MnFeGa (Pnma), (001) surface, ending in Mn over Ga by r²SCAN -> work function Φ 4.2 eV